DFT results

| Crystal | Space group | Method | Result |
|---|---|---|---|
| MgTe3Zn2 | Cc | the study of doping limits (r2SCAN, against HSE06's band edges) | n-type doping limit below the CBM 0.38 eV; p-type dopability limit above the valence band edge -0.23 eV |
| GePtS | Pca21 | the study of doping limits (r2SCAN, against HSE06's band edges) | n-type doping limit below the CBM -0.80 eV; p-type dopability limit above the valence band edge -0.40 eV |
| chalcopyrite As2SiZn | I-42d | the study of doping limits (r2SCAN+rVV10, against HSE06's band edges) | n-type doping limit below the CBM 0.39 eV; p-type dopability limit above the valence band edge -0.40 eV |
| Ga2InN3 | Cmc21 | the study of doping limits (r2SCAN, against HSE06's band edges) | n-type doping limit below the CBM -1.40 eV; p-type dopability limit above the valence band edge 0.11 eV; lesser of the p-type doping limit above EV and the n-type doping limit below EC -1.40 eV |